When monoclinic YBiO2S [No. 11] is calculated with r2SCAN shifted to the HSE06 gap with spin–orbit coupling, the refractive index nearly perpendicular to (100) at a wavelength of 589 nm is 2.56, the index of refraction for b-polarized light (589 nm) is 2.57 and the n at 589 nm along the indicatrix axis 7° from the crystallographic c axis is 2.75.

We ran r2SCAN+rVV10 shifted to the HSE06 gap on trigonal InSnSe3 [No. 162] and found that its real part of the refractive index at 589 nm with the electric field perpendicular to c is 4.00 and its c-axis refractive index at 589 nm is 3.36.

We ran r2SCAN+rVV10 shifted to the HSE06 gap on trigonal RbLiNpCl6 [No. 163] and found that its real part of the refractive index at 589 nm with the electric field perpendicular to c is 1.68 and its c-axis refractive index at 589 nm is 1.67.

We ran r2SCAN shifted to the HSE06 gap on Y2MgHfO6 [R3] and found that its real part of the refractive index at 589 nm with the electric field perpendicular to c is 1.97 and its c-axis refractive index at 589 nm is 1.92.

We ran r2SCAN+U shifted to the HSE06 gap on monoclinic Ni5O6 [No. 12] and found that its refractive index n at 33° from [100] (λ = 589 nm) is 2.42, its n at 589 nm along the indicatrix axis 54° from the crystallographic c axis is 3.82 and its index of refraction for b-polarized light (589 nm) is 4.04.

When RbLiTlCl3 [P21/m] is calculated with r2SCAN+rVV10 shifted to the HSE06 gap, the refractive index n at 21° from [100] (λ = 589 nm) is 1.72, the index of refraction for b-polarized light (589 nm) is 1.74 and the n at 589 nm along the indicatrix axis 26° from the crystallographic c axis is 1.76.

We ran r2SCAN shifted to the HSE06 gap with spin–orbit coupling on monoclinic PbCdI4 [No. 12] and found that its refractive index nearly perpendicular to (100) at a wavelength of 589 nm is 2.55, its index of refraction for b-polarized light (589 nm) is 2.66 and its n at 589 nm along the indicatrix axis 8° from the crystallographic c axis is 2.70.

When tetragonal CaSnTe2 [No. 123] is calculated with r2SCAN+rVV10 shifted to the HSE06 gap, the real part of the refractive index at 589 nm with the electric field perpendicular to c is 3.57 and the c-axis refractive index at 589 nm is 2.82.

When monoclinic BiCdI [No. 11] is calculated with r2SCAN+rVV10 shifted to the HSE06 gap, the refractive index n at 26° from [100] (λ = 589 nm) is 3.35, the index of refraction for b-polarized light (589 nm) is 4.51 and the n at 589 nm along the indicatrix axis 13° from the crystallographic c axis is 4.31.

When monoclinic Na2Fe(CO3)(SO4) [No. 11] is calculated with r2SCAN+U shifted to the HSE06 gap, the index of refraction for b-polarized light (589 nm) is 1.54, the refractive index n at 13° from [100] (λ = 589 nm) is 1.59 and the n at 589 nm along the indicatrix axis 12° from the crystallographic c axis is 1.63.

We ran r2SCAN shifted to the HSE06 gap on Ba2CuTi2F14 [C2/c] and found that its n at 589 nm along the indicatrix axis 13° from the crystallographic c axis is 1.54, its index of refraction for b-polarized light (589 nm) is 1.54 and its refractive index n at 15° from [100] (λ = 589 nm) is 1.55.

When orthorhombic RbCuNpSe3 [No. 63] is calculated with r2SCAN+rVV10 shifted to the HSE06 gap, the index of refraction along a at a wavelength of 589 nm is 3.11, the index of refraction for b-polarized light (589 nm) is 2.47 and the c-axis refractive index at 589 nm is 3.61.

We ran r2SCAN+rVV10 shifted to the HSE06 gap on orthorhombic Hg2SiO4 [No. 70] and found that its index of refraction along a at a wavelength of 589 nm is 1.98, its index of refraction for b-polarized light (589 nm) is 1.96 and its c-axis refractive index at 589 nm is 2.16. Experiment gives Hg2SiO4 (phase not stated) a refractive index of 1.89 (at 589 nm, middle principal value).

When tetragonal Rb4SeS [No. 123] is calculated with r2SCAN+rVV10 shifted to the HSE06 gap, the real part of the refractive index at 589 nm with the electric field perpendicular to c is 1.88 and the c-axis refractive index at 589 nm is 1.89.

We ran r2SCAN shifted to the HSE06 gap with spin–orbit coupling on BiTa7O19 [P6322] and found that its real part of the refractive index at 589 nm with the electric field perpendicular to c is 2.32 and its c-axis refractive index at 589 nm is 2.36.

When C20H28CoNa2O26 [P-1] is calculated with r2SCAN+U+rVV10 shifted to the HSE06 gap, the refractive index n at 23° from [100] (λ = 589 nm) is 1.48, the principal refractive index at 589 nm (35° from b) is 1.83 and the refractive index at 589 nm normal to the ab plane is 1.84.